Simulation summary

## amorphous ternary oxide containing gallium and zinc in a mole ratio of 2 to 1, Zn atom (bonded to 4 O at 1.91 to 2.02 Å), sample 6, generated by quenching, no defect introduced
HSE06 on r2SCAN geometries results
remark: such values missed their lab check; a learned potential made the glass
⁶⁷Zn NMR quadrupolar coupling parameter C_Q: -15.4 MHz

## amorphous Ga-Zn oxide (Ga:Zn = 1:2), Zn atom (neighbours O at 1.92, 1.99, 2.06 and 2.27 Å; nearest metal Ga at 2.84 Å; 2.79 Å from the defect) at interstitial H (charge +1; as a hydroxyl; nearest metals Zn at 2.3 Å, Zn at 2.5 Å, Ga at 2.6 Å, Zn at 2.8 Å and Ga at 2.9 Å)
DFT-r2SCAN results
remark: such values missed their lab check; a learned potential made the glass; includes a lasting rearrangement of the glass
⁶⁷Zn NMR quadrupolar coupling parameter C_Q: 32.5 MHz
η (EFG): 0.80